silicon-rich hydrogenated amorphous silicon nitride (SiN:H) with 13% H (modelled as Si52N56H16), reaction Si-Si + NH3 → Si-NH2 + H-Si of one molecule with one Si-Si bond, at one 2.6 Å bond picked for a low transition state, with the attacked Si bonded to 2 N and 2 Si, and the leaving Si to 1 N and 3 Si at angles of 109°, 112° and 126° to the bond, in the product by r2SCAN+rVV10 (remark: the glass is a bond-switching model) => Bader effective charge of the Si being attacked 2.42 e, Bader charge on the leaving Si atom 1.50 e, partial charge (Bader) on the molecule's N -1.58 e, Bader effective charge of the H atom that undergoes transfer -0.68 e
Zn2SiO4 in non-crystalline form, reaction Si-O + HCl → Si-Cl + H-O of one molecule with one Si-O bond, product state of a bond of 1.63 Å taken as typical, attacked Si having 4 O neighbours, leaving O having 1 Si and 2 Zn neighbours at 122° and 129° from the bond by r2SCAN+rVV10 (remark: a learned potential made the glass; other bonds change too; the molecule falls apart with no barrier) => Bader effective charge of the Si being attacked 3.16 e, Bader charge on the leaving O atom -1.25 e, partial charge (Bader) on the molecule's Cl -0.77 e, Bader effective charge of the H atom that undergoes transfer 0.62 e
amorphous SiCN:H dielectric whose H atomic fraction is 21% (represented by Si46N32C26H28), reaction Si-N + H2 → Si-H + H-N of one molecule with one Si-N bond, at one 1.74 Å bond picked as typical, with the attacked Si bonded to 2 N and 2 C, and the leaving N to 3 Si at angles of 90° and 129° to the bond, in the product by r2SCAN+rVV10 (remark: the glass is a bond-switching model; other bonds change too; the attacked bond doesn't fully break) => Bader effective charge of the Si being attacked 2.93 e, Bader charge on the leaving N atom -2.04 e, net Bader charge on the reacting molecule's attacking H -0.76 e, Bader effective charge of the H atom that undergoes transfer 0.43 e
Y2Si2O7 in non-crystalline form, reaction Si-O + HF → Si-F + H-O of one molecule with one Si-O bond, at one 1.58 Å bond picked for a low transition state, with the attacked Si bonded to 4 O, and the leaving O to 1 Si and 2 Y at angles of 99° and 158° to the bond, before the molecule comes by r2SCAN+rVV10 (remark: a learned potential made the glass) => Bader effective charge of the Si being attacked 3.20 e, Bader charge on the leaving O atom -1.56 e
phosphosilicate glass with one P to eight Si (modelled as Si32P4O74), reaction Si-O + H2S → Si-SH + H-O of one molecule with one Si-O bond, at one 1.62 Å bond picked as typical, with the attacked Si bonded to 4 O, and the leaving O to 2 Si at an angle of 141° to the bond, with the molecule beside it, before it reacts by r2SCAN+rVV10 (remark: the glass is a bond-switching model) => Bader effective charge of the Si being attacked 3.27 e, Bader charge on the leaving O atom -1.63 e, partial charge (Bader) on the molecule's S 0.05 e, Bader effective charge of the H atom that undergoes transfer -0.05 e
CaMgSi2O6 in non-crystalline form, reaction Si-O + NH3 → Si-NH2 + H-O of one molecule with one Si-O bond, at one 1.6 Å bond picked as typical, with the attacked Si bonded to 4 O, and the leaving O to 1 Si, 1 Mg and 1 Ca at angles of 118° and 144° to the bond, with the molecule beside it, before it reacts by r2SCAN+rVV10 (remark: a learned potential made the glass; other bonds change too) => Bader effective charge of the Si being attacked 3.21 e, Bader charge on the leaving O atom -1.62 e, partial charge (Bader) on the molecule's N -1.30 e, Bader effective charge of the H atom that undergoes transfer 0.44 e
Si4O5N2 in non-crystalline form, reaction Si-O + HCl → Si-Cl + H-O of one molecule with one Si-O bond, at one 1.64 Å bond picked for a low transition state and for a low product, with the attacked Si bonded to 3 O and 1 N, and the leaving O to 2 Si at an angle of 94° to the bond, with the molecule beside it, before it reacts by r2SCAN+rVV10 (remark: a learned potential made the glass) => Bader effective charge of the Si being attacked 3.21 e, Bader charge on the leaving O atom -1.61 e, partial charge (Bader) on the molecule's Cl -0.38 e, Bader effective charge of the H atom that undergoes transfer 0.36 e
hydrogenated amorphous silicon carbide (SiC:H) with 42% H (modelled as Si40C44H60), reaction Si-CH3 + CH3OH → Si-OCH3 + CH4 of one molecule with one Si-CH3 bond, at one 1.89 Å bond picked for a low product, with the attacked Si bonded to 4 C, and the leaving C to 3 H and 1 Si at angles of 104°, 109° and 122° to the bond, at the transition state by r2SCAN+rVV10 (remark: the glass is a bond-switching model) => Bader effective charge of the Si being attacked 2.74 e, Bader charge on the leaving C atom -0.52 e, partial charge (Bader) on the molecule's O -1.25 e, Bader effective charge of the H atom that undergoes transfer 0.46 e